Computed values

formula & system & functional & remark & energy of molecular adsorption, with negative values meaning bound [eV] \\
\hline
amorphous HfO2 with 6.7 OH per nm² & bis(ethylcyclopentadienyl)ruthenium adsorbed on a full inhibitor layer of acetylacetone (enol) (bound by Hacac + OH* → C5H7O2* + H2O; 3.3 per nm²), 1.19 nm² cell & rev-vdW-DF2//r2SCAN+rVV10 & not checked against measurements; crowded by its periodic images; one patch of a glass that a learned potential made & -0.73 \\
bare Mo(110) & hexamethyldisilazane adsorbed, 1.12 nm² cell & r2SCAN+rVV10 & - & -1.08 \\
bare W(110) surface & 1,2-ethanedithiol adsorbed, simulation cell cross-section 1.13 nm² & r2SCAN+rVV10 & - & -3.15 \\
bare Ru(0001) & tetrakis(tert-butoxo)hafnium adsorbed on a full inhibitor layer of butanethiol (bound by BuSH → C4H9S* + ½ H2; 5.7 per nm²), 1.57 nm² cell & optB88-vdW//r2SCAN+rVV10 & not checked against measurements & -1.08 \\
methylated amorphous SiO2 (a model of SiOCH), with 2.8 Si-CH3 and 1.4 OH per nm² & (benzene)(1,3-cyclohexadiene)ruthenium adsorbed on a full inhibitor layer of bis(dimethylamino)dimethylsilane (bound by SiMe2(NMe2)2 + H* → SiC4H12N* + C2H7N; 0.7 per nm²), 1.45 nm² cell & rev-vdW-DF2//r2SCAN+rVV10 & not checked against measurements; one patch of a glass that a learned potential made; the slab may have a lower form & -0.61 \\
amorphous Si3N4 with 4.3 NH2 and 4.3 NH per nm², carrying the product of N-H* + MoOF4 → N-MoOF3* + HF & H2 adsorbed, 1.16 nm² cell & rev-vdW-DF2//r2SCAN+rVV10 & not checked against measurements; one patch of a glass that a learned potential made; the slab has a lower form & -0.08 \\
clean (001) surface of C54-type TiSi₂ & tetrakis(dimethylamido)hafnium adsorbed on a full inhibitor layer of aniline (bound by aniline → C6H6N* + H*; 4.5 per nm²), less one molecule per cell,, simulation cell cross-section 1.57 nm² & rev-vdW-DF2//r2SCAN+rVV10 & not checked against measurements; other bonds change too; the slab has a lower form & -0.79 \\
non-crystalline Al₂O₃ with 7.2 surface OH groups per square nanometer & MoOCl4 adsorbed, simulation cell cross-section 1.11 nm² & optB88-vdW//r2SCAN+rVV10 & not checked against measurements; includes a surface proton's move; one patch of a glass that a learned potential made; the slab has a lower form & -1.55 \\
bare Cu(111) surface & RuO4 adsorbed on a full inhibitor layer of aniline (bound by aniline → C6H6N* + ½ H2; 5.4 per nm²), less one molecule per cell,, simulation cell cross-section 1.48 nm² & r2SCAN+rVV10 & not checked against measurements; it binds more strongly between the inhibitors; the adsorbed precursor is ionized, so this holds only at about one per cell & -0.69 \\
bare TiN(100) surface & tricarbonyl(trimethylenemethane)ruthenium adsorbed on a full inhibitor layer of 1,2,4-triazole (bound by triazole → C2H2N3* + ½ H2; 5.6 per nm²), less one molecule per cell,, simulation cell cross-section 1.78 nm² & rev-vdW-DF2//r2SCAN+rVV10 & not checked against measurements & -0.72 \\